Q: What does PBEsol on HSE06 geometries give for the vacancy-oxygen pair (VB–ON) in h-boron nitride (at the measured lattice, charge -1, spin 1/2, about C2v symmetry, nucleus: N with 2 B at 1.39 to 1.40 Å, with the most spin, mean of 2 alike)?
A: The isotropic hyperfine parameter A<sub>iso</sub> of ¹⁴N is 86.2 MHz, the ¹⁴N anisotropic hyperfine constant b (A∥ = a + 2b) is 20.5 MHz, the ¹⁴N NQCC is -0.87 MHz and the net spin within the atom's Voronoi cell is 0.425 electrons.

Task: estimate the DD-PBE0 on HSE06 geometries result for a ruthenium-on-aluminum substitution (RuAl) in wurtzite aluminum nitride (P6<sub>3</sub>mc) (charge 0, spin 1/2, about C1 symmetry, nucleus: N with 3 Al at 1.84 to 1.88 Å and 1 Ru at 2.02 Å, 2.02 Å from the atom with the most spin, the lower in isotropic coupling's size of 2 such).
Answer: isotropic hyperfine parameter A<sub>iso</sub> of ¹⁴N 5.98 MHz, ¹⁴N anisotropic hyperfine constant b (A∥ = a + 2b) 4.20 MHz, ¹⁴N NQCC 1.66 MHz and net spin within the atom's Voronoi cell 0.065 electrons

Q: What does DD-PBE0 on HSE06 geometries give for interstitial Ir in wurtzite GaN (P63mc) (charge 0, spin 1/2, about Cs symmetry, nucleus: N with 4 Ga at 1.91 to 2.06 Å and 1 Ir at 2.44 Å, 2.44 Å from the atom with the most spin)?
A: The isotropic hyperfine parameter A<sub>iso</sub> of ¹⁴N is 1.44 MHz, the ¹⁴N anisotropic hyperfine constant b (A∥ = a + 2b) is 2.82 MHz, the ¹⁴N NQCC is -0.70 MHz and the net spin within the atom's Voronoi cell is 0.051 electrons.

Q: What does DFT-HSE06 give for the magnesium-aluminum pair (MgSi–AlSi) in β-silicon nitride (charge 0, spin 1/2, about C1 symmetry, nucleus: N with 3 Si at 1.72 to 1.74 Å, 2.75 Å from the atom with the most spin, mean of 2 alike)?
A: The isotropic hyperfine parameter A<sub>iso</sub> of ¹⁴N is 2.35 MHz, the ¹⁴N anisotropic hyperfine constant b (A∥ = a + 2b) is 1.64 MHz, the ¹⁴N NQCC is -2.21 MHz, the asymmetry parameter η is 0.15, the net spin within the atom's Voronoi cell is 0.026 electrons and the net s-electron spin within the atom's projector augmented-wave sphere is 0.001 electrons.